Formula  Symmetry  System  experiment  Theory  Result
Zn16Si7CO32  Cm, monoclinic  (001)-oriented surface  -  r²SCAN  surface energy 0.95 J m-2
chalcopyrite copper indium diselenide  -  -  density = 5.77 g/cm³ (chalcopyrite)  r²SCAN  mass per unit volume 5.68 g/cm^3; energy above the convex hull of competing phases -35 meV per atom; total DOS at the Fermi energy 0.00 per eV per atom